Q: What does r2SCAN give for the (100) surface of CaLa2Ni2 in Cmmm (8.3 Å film)?
A: The average DOS within approximately ±0.2 eV of the Fermi level is 0.942 states/eV per atom.

Task: estimate the PBEsol+SOC result for the (11-20) facet of cesium praseodymium sulfide (CsPrS2) in R-3m, #166 (slab thickness = 8.4 Å).
Answer: average DOS within approximately ±0.2 eV of the Fermi level 1.668 states/eV per atom and maximum spin magnetic moment on a single atom 1.893 Bohr magnetons

Q: What does PBEsol give for the (11-20) facet of titanium chromium carbide (TiCrC) in R3m, #160 (slab thickness = 8.9 Å)?
A: The average DOS within approximately ±0.2 eV of the Fermi level is 0.736 states/eV per atom.

Q: What does r2SCAN+SOC give for the (010) facet of Cu2GeTe3 (copper germanium telluride) in Imm2, #44 (slab thickness = 6.3 Å)?
A: The average DOS within approximately ±0.2 eV of the Fermi level is 0.246 states/eV per atom.

Task: estimate the r2SCAN result for AsPdS (001) in P213, #198 (slab thickness = 5.9 Å).
Answer: average DOS within approximately ±0.2 eV of the Fermi level 0.419 states/eV per atom

Task: estimate the r2SCAN result for the (101) facet of Pt4AgCu5 intermetallic in P4/mmm, #123 (slab thickness = 10.8 Å).
Answer: average DOS within approximately ±0.2 eV of the Fermi level 0.649 states/eV per atom

Task: estimate the WC result for the (100) surface of Ta4Co5 in I4/mmm (8.0 Å film).
Answer: average DOS within approximately ±0.2 eV of the Fermi level 0.997 states/eV per atom

Q: What does r2SCAN+D4 give for As4B2In3P (100) in Imm2, #44 (slab thickness = 7.6 Å)?
A: The average DOS within approximately ±0.2 eV of the Fermi level is 0.099 states/eV per atom.

Task: estimate the PBEsol result for the (001) facet of strontium technetium oxide (Sr2TcO4) in I4/mmm, #139 (slab thickness = 12.8 Å).
Answer: average DOS within approximately ±0.2 eV of the Fermi level 0.336 states/eV per atom

Q: What does r2SCAN give for the (101) surface of Sc4TiIr5 in P4/mmm (12.2 Å film)?
A: The average DOS within approximately ±0.2 eV of the Fermi level is 0.514 states/eV per atom.

Task: estimate the MVS result for a slab model of the (001) surface of MgScPt intermetallic (slab thickness of about 8 Å, surface indexed in the ordered cell).
Answer: average DOS within approximately ±0.2 eV of the Fermi level 0.558 states/eV per atom

Q: What does PBEsol give for the (110) facet of copper aluminum germanide (CuAlGe) in F-43m, #216 (slab thickness = 4.1 Å)?
A: The average DOS within approximately ±0.2 eV of the Fermi level is 0.301 states/eV per atom.

Q: What does r2SCAN give for the (100) surface of ZrMnPt2 in I4/mmm (6.0 Å film)?
A: The average DOS within approximately ±0.2 eV of the Fermi level is 0.710 states/eV per atom, the spin polarization around the Fermi energy is -9.43 % and the maximum spin magnetic moment on a single atom is 4.587 Bohr magnetons.

Task: estimate the HSE06 result for a slab model of the (110) surface of MoO2 (molybdenum dioxide) (about 10 Å thick, with sulfur in place of the outermost oxygen).
Answer: average DOS within approximately ±0.2 eV of the Fermi level 0.303 states/eV per atom

Task: estimate the LDA result for the (110) surface of Y2CuGa in P4/mmm (9.7 Å film).
Answer: average DOS within approximately ±0.2 eV of the Fermi level 0.846 states/eV per atom

Q: What does TASK give for W2Pt4Ni3 intermetallic in C2/m, #12?
A: The average DOS within approximately ±0.2 eV of the Fermi level is 0.421 states/eV per atom.

Q: What does HISS give for the (100) facet of ScRuPtSn intermetallic in I-4m2, #119 (slab thickness = 6.4 Å)?
A: The average DOS within approximately ±0.2 eV of the Fermi level is 0.400 states/eV per atom.

Q: What does r2SCAN+rVV10 give for the (10-10) facet of lithium yttrium copper phosphide (LiYCu2P2) in P-3m1, #164 (slab thickness = 3.4 Å)?
A: The average DOS within approximately ±0.2 eV of the Fermi level is 0.275 states/eV per atom.

Q: What does PBEsol give for a slab model of the (100) surface of MoFePtNi intermetallic (slab thickness of about 7 Å)?
A: The average DOS within approximately ±0.2 eV of the Fermi level is 1.033 states/eV per atom, the spin polarization around the Fermi energy is -16.00 % and the maximum spin magnetic moment on a single atom is 2.666 Bohr magnetons.

Q: What does HSE06 give for BHf3Se3 (010) in P21/m, #11 (slab thickness = 5.3 Å)?
A: The average DOS within approximately ±0.2 eV of the Fermi level is 0.369 states/eV per atom.

Task: estimate the r2SCAN result for the (010) surface of Co3PdNi in Cmcm (11.2 Å film).
Answer: average DOS within approximately ±0.2 eV of the Fermi level 0.746 states/eV per atom, spin polarization around the Fermi energy -62.06 % and maximum spin magnetic moment on a single atom 2.025 Bohr magnetons

Q: What does HSE06 give for the (11-20) facet of La2AgIn3 intermetallic in P3m1, #156 (slab thickness = 4.9 Å)?
A: The average DOS within approximately ±0.2 eV of the Fermi level is 0.720 states/eV per atom.

Task: estimate the MVS result for alpha-titanium(III) oxide.
Answer: average DOS within approximately ±0.2 eV of the Fermi level 0.477 states/eV per atom

Q: What does LDA give for the (100) facet of Ti2Ni2Sn intermetallic in P42/mnm, #136 (slab thickness = 10.1 Å)?
A: The average DOS within approximately ±0.2 eV of the Fermi level is 0.809 states/eV per atom.

Task: estimate the r2SCAN result for the (100) facet of VPd5 intermetallic in Cmmm, #65 (slab thickness = 3.8 Å).
Answer: average DOS within approximately ±0.2 eV of the Fermi level 0.670 states/eV per atom, spin polarization around the Fermi energy 48.20 % and maximum spin magnetic moment on a single atom 1.377 Bohr magnetons

Task: estimate the rMS-RPBEl result for the (100) facet of CrIr intermetallic in Pmma, #51 (slab thickness = 12.5 Å).
Answer: average DOS within approximately ±0.2 eV of the Fermi level 0.843 states/eV per atom

Q: What does HSE06 give for the (100) facet of copper indium antimonide (Cu2In2Sb) in C2/m, #12 (slab thickness = 8.6 Å)?
A: The average DOS within approximately ±0.2 eV of the Fermi level is 0.429 states/eV per atom.

Q: What does PBEsol give for the (001) facet of CoSi (cobalt monosilicide) in P21/c, #14 (slab thickness = 9.0 Å)?
A: The average DOS within approximately ±0.2 eV of the Fermi level is 0.506 states/eV per atom.

Q: What does r2SCAN give for the (10-11) surface of Fe3SnGe in R-3m (12.7 Å film)?
A: The average DOS within approximately ±0.2 eV of the Fermi level is 0.535 states/eV per atom, the spin polarization around the Fermi energy is -17.95 % and the maximum spin magnetic moment on a single atom is 2.963 Bohr magnetons.

Task: estimate the PBEsol result for Au2Ag3 intermetallic in R-3m, #166.
Answer: average DOS within approximately ±0.2 eV of the Fermi level 0.265 states/eV per atom

Q: What does PBEsol give for BaAg2GaSn intermetallic in P4/nmm, #129?
A: The average DOS within approximately ±0.2 eV of the Fermi level is 0.573 states/eV per atom.

Q: What does r2SCAN+SOC give for Mg3Pd2Ag3 in P-62m?
A: The average DOS within approximately ±0.2 eV of the Fermi level is 0.326 states/eV per atom.